optB88-vdW//r2SCAN+rVV10 run on β-Si3N4(0001) with 6.0 OH and 6.0 NH per nm², reaction O-H* + Ru(tmm)(CO)3 → O-Ru(CO)3(tmm·H)* (Ru(tmm)(CO)3 = tricarbonyl(trimethylenemethane)ruthenium), 1.50 nm² cell (remark: not checked against measurements; the slab has a lower form) finished: E(adsorbed products) − E(separated reactants) = -0.71 eV
rev-vdW-DF2 run on Ru(C₂H₅)* + O* -> Ru(C₂H₄)* + OH* on Ru (10-11) (remark: this method puts whole depositions too far uphill) finished: reaction energy with each species adsorbed separately = 0.27 eV
r2SCAN+rVV10//rev-vdW-DF2 run on *CH₂NH → *CH₂N + *H on the Al/Ir-terminated IrAl(110) facet (remark: not checked against measurements) finished: reaction energy with each species adsorbed separately = -0.40 eV
optB88-vdW//r2SCAN+rVV10 run on bare WC(0001), ending in W, reaction Ru(EtCp)2 → C14H17Ru* + H* (by C-H scission; Ru(EtCp)2 = bis(ethylcyclopentadienyl)ruthenium) at a full inhibitor layer of aniline (bound by aniline → C6H6N* + ½ H2; 3.4 per nm²), 0.88 nm² cell (remark: not checked against measurements; other bonds change too) finished: E(adsorbed products) − E(separated reactants) = -0.12 eV
rev-vdW-DF2 run on reaction Rh(Me-amd)(CO)2* + O* → Rh(Me-amd)(CO)* + CO2* on Rh(111), Me-amd: N,N'-dimethylacetamidinate (remark: this method puts whole depositions too far uphill) finished: reaction energy with each species adsorbed separately = 0.52 eV
RPBE//rev-vdW-DF2 run on the reaction Ir(hfac)(CO)2* → Ir(CF3C(O)CC(CF3)O)(CO)2* + H* on Ir(111), hfac: hexafluoroacetylacetonate (remark: this method puts whole depositions too far uphill) finished: reaction energy with each species adsorbed separately = -0.15 eV
RPBE//rev-vdW-DF2 run on Ti(CH₃)F₃* decomposition to TiF₃* + CH₃* on an Al-terminated γ-TiAl(110) slab (remark: this method puts whole depositions too far uphill; may include the slab's own magnetism) finished: reaction energy with each species adsorbed separately = 0.46 eV
rev-vdW-DF2 run on reaction W((CH3)3CN)2(N(CH3)2)2* + H* → W((CH3)3CN)2(N(CH3)2)* + HN(CH3)2* on W(110) (remark: this method puts whole depositions too far uphill) finished: reaction energy with each species adsorbed separately = -0.24 eV
RPBE//rev-vdW-DF2 run on MoO₂Br₂* + Zn* -> MoO₂Br* + ZnBr* on Mo (110) (remark: this method puts whole depositions too far uphill) finished: reaction energy with each species adsorbed separately = 0.21 eV
r2SCAN+rVV10 run on a-Al₂O₃ with an OH site density of 7.2 sites/nm², reaction PH3 → PH2* + H*, 1.11 nm² cell (remark: not checked against measurements; one patch of a glass that a learned potential made; the slab has a lower form) finished: energy change from isolated reactants to adsorbed products, surface annealed = 1.32 eV
optB88-vdW//rev-vdW-DF2 run on the reaction CH3CH2CH2* → CH3CHCH2* + H* on Al/Ni-terminated NiAl(110) (remark: not checked against measurements) finished: reaction energy with each species adsorbed separately = 0.13 eV
optB88-vdW//rev-vdW-DF2 run on surface reaction IrH(PF₃)₄* → Ir(PF₃)₄* + H* on the Si-terminated IrSi(011) surface (axes b < a < c) (remark: this method puts whole depositions too far uphill) finished: reaction energy with each species adsorbed separately = -0.31 eV